First-principles data

MoS2(0001) (P6_3/mmc)/CaF2(111) (Fm-3m); r2SCAN+rVV10; work of separation: 0.243 J/m²; shortest distance across: 3.02 Å; interface dipole: 0.143 eV
WSe2 on HfNCl; r2SCAN+rVV10 with HSE06 band edges (remark: this method failed a lab check: barrier for holes); hole barrier from the lower sheet into the upper: -2.24 eV
YRh2(110) (Fd-3m)/CuBS2(101) (I-42d); r2SCAN+rVV10 (remark: this method failed a lab check: work of separation); work of separation: 2.33 J/m²
AuAl2/InAlAs2(001) Schottky junction; r2SCAN with HSE06 band edges (remark: this method failed a lab check: a barrier's change between two contacts on one III–V crystal; this method failed a lab check: a barrier's change between two nitrides or other such compounds on Si or Ge); electron barrier: 0.635 eV; hole barrier: 0.725 eV
Sb on BeTe(001); DFT (r2SCAN); interface energy: 0.706 J/m²
FeSi(100) (P2_13)/Si(100) (Fd-3m) heterojunction; r2SCAN+rVV10 with HSE06 band edges; valence offset (film less substrate): -0.146 eV; conduction offset (film less substrate): 0.194 eV [measured: FeSi on Si: Schottky barrier for electrons 0.62 eV ((100) face, n-type Si, polycrystalline silicide)]
DyAlCO (P6_3mc); DFT (r2SCAN); bulk modulus: 167 GPa
Co2FeGa(111) (Fm-3m)/Zn(0001) (P6_3/mmc); r2SCAN+rVV10; work of separation: 3.53 J/m²; shortest distance across: 2.37 Å; contact potential: -0.103 eV
Ag(110) (Fm-3m) contact to Sc2Si2O7(010) (C2/m); r2SCAN+rVV10 with HSE06 band edges (remark: this method failed a lab check: a barrier's change between two metals on one substrate); electron barrier: 2.50 eV; hole barrier: 3.89 eV
ordered In0.75Ga0.25N (Cm); HSE06 with spin-orbit coupling where it matters, at 300 K; density-of-states mass of the electrons in HSE06: 0.10 mₑ
MoO2(100) (P4_2/mnm)/CdCN2(01-12) (R-3m), lattice match 2; r2SCAN+rVV10 (remark: this method failed a lab check: work of separation); work of separation: 0.652 J/m²
Rh(100) (Fm-3m)/B6O(01-12) (R-3m), lattice match 2; r2SCAN+rVV10; shortest distance across: 2.06 Å; interface dipole: 0.0231 eV